DFT results

According to RPBE//r2SCAN+rVV10, the etch step (*O)2SiF2 + PF5(g) → (*O)SiF3 + *OPF4 (PF5 breaking the Si-O back bond; once the site has reacted with 1 HF) on hydroxylated α-cristobalite SiO$_{2}$(101) (4.9 OH/nm², single silanols) (1.63 nm² cell) (remark: r2SCAN+rVV10 missed its lab check on barriers; a barrierless path may exist) has an intrinsic activation barrier (referenced to the adsorbed reactants) of 2.47 eV, a saddle-point energy relative to the separated-reactant asymptote of 2.67 eV, an E$_{a}$,rev of 1.16 eV and an effective barrier (largest energy rise from an earlier to a later state along the pathway) of 2.67 eV.

At the HSE06-D3(BJ)//r2SCAN+rVV10 with a ωB97M-V cluster correction level, the reaction SiH3Cl(g) → SiH3* + Cl* (dissociative adsorption) at two bonded surface atoms (bare Si and bare Si) on otherwise H-terminated Si(110) (1.25 nm² cell) (remark: r2SCAN+rVV10 missed its lab check on barriers) shows a transition-state energy relative to the adsorbed state of 0.20 eV, a ΔE$_{TS}$ with reactants at infinite separation as reference of -0.30 eV, an E$_{a}$,rev of 2.15 eV and an overall reaction barrier, maximum energy rise from any state to a subsequent state of 0.20 eV.